{"formula": "SnTiBa₂O₆", "sg": "P4/mmm", "xc": "DFT (PBE)", "me* [m_e]": 0.26}
{"formula": "SnSi₄C₅", "sg": "P3m1", "xc": "DFT (PBEsol)", "me* [m_e]": 0.33}
{"formula": "W₃MoS₈", "sg": "Imm2", "case": "(001) in-plane biaxial strain of +1.6%, no out-of-plane cell relaxation", "xc": "optB88-vdW", "remark": "doubtful", "me* [m_e]": 0.58}
{"formula": "SiO2", "sg": "I4/mmm", "case": "at 12 GPa", "lab value": "SiO2 (amorphous): electron mass 0.5 m_e (film, tunnelling effective mass, thermally grown thin oxide, Fowler-Nordheim tunnelling)", "xc": "DFT (PBE)", "me* [m_e]": 0.63}
{"formula": "Ga4TeSeS2", "sg": "P3m1", "xc": "r²SCAN+D3(BJ)", "me* [m_e]": 0.16}
{"formula": "ZnMgO₂", "sg": "Cm", "case": "under uniaxial strain of +1.5% in the [001] direction", "xc": "DFT (r2SCAN)", "me* [m_e]": 0.29}
{"formula": "BiSbTe₃", "case": "2D slab, +0.75% in-plane biaxial strain", "xc": "rSCAN", "me* [m_e]": 0.11}
{"formula": "Al₂Ga₂InAs₅", "sg": "Cm", "case": "under uniaxial strain of +2% in the [010] direction", "xc": "DFT-LDA", "me* [m_e]": 0.02}
{"formula": "Al₄PAs₃", "sg": "R3m", "xc": "mBJ", "me* [m_e]": 0.36}
{"formula": "Cd₂SSe", "sg": "Pm", "case": "under uniaxial strain of -1.5% in the [100] direction", "xc": "DFT (PBEsol)", "me* [m_e]": 0.08}
{"formula": "Cd₅S₄Se", "sg": "R3m", "xc": "vdW-DF-C09", "me* [m_e]": 0.10}
{"formula": "CdZn2SeTe2", "sg": "Cm", "xc": "DFT (PBEsol)", "me* [m_e]": 0.07}
{"formula": "SnHf₂GeO₈", "sg": "Cmmm", "case": "(001) in-plane biaxial strain of +1%, no out-of-plane cell relaxation", "xc": "DFT (PBE)", "me* [m_e]": 0.32}
{"formula": "LaLuAl2O6", "sg": "I-42m", "case": "-2% uniaxial strain along [110]", "xc": "r²SCAN+rVV10", "me* [m_e]": 0.69}
{"formula": "SiGe", "sg": "R-3m", "xc": "DFT (PBE)", "me* [m_e]": 0.05}
{"formula": "PbZn6S7", "sg": "R3m", "xc": "DFT-LDA", "me* [m_e]": 0.98}